Calculated properties

We ran DFT (r2SCAN) on CaY4Co4RuC5 (space group P42/m) and found that its maximum local magnetic moment is 1.49 μ_B, its magnetization is 0.00 T, its absolute spin polarisation at the Fermi level is 0.00 % and its energy gain of the FM state over the most stable alternative spin configuration is -47 meV per magnetic atom.
When TaMg3O5 (space group P3, trigonal) is calculated with DFT (r2SCAN), the mean atomic volume is 10.3 Å³/atom.
When Be3NiO (space group P-4m2, tetragonal) is calculated with DFT (r2SCAN) (remark: the magnetic order is undecided), the maximum local magnetic moment is 0.37 μ_B, the magnetization is 0.07 T, the absolute spin polarisation at the Fermi level is 14 % and the energy gain of the FM state over the most stable alternative spin configuration is -1 meV per magnetic atom.
We ran DFT (r2SCAN) on ReNaSiO6 (space group P2_1/c, monoclinic) and found that its computed minimum direct band gap is 4.62 eV.
We ran DFT (r2SCAN) on a (001)-oriented surface of Nb2Ta (space group I4/mmm, tetragonal) and found that its electron work function is 3.62 eV.
We ran DFT (r2SCAN) on Mn2SiO4 (space group I-42d, tetragonal) and found that its maximum altermagnetic splitting ΔE_max is 0.13 eV, its average AM spin splitting is 0.025 eV and its E(lowest non-altermagnetic order) − E(lowest altermagnetic order) is 15.4 meV per magnetic atom.
When W2O5I2 (space group C2/c) is calculated with r2SCAN+D4, the modulus of rigidity is 31 GPa and the Young's modulus is 78 GPa.
When Cu4Si3 (space group R-3m, rhombohedral) is calculated with DFT (r2SCAN), the mean atomic volume is 14.2 Å³/atom.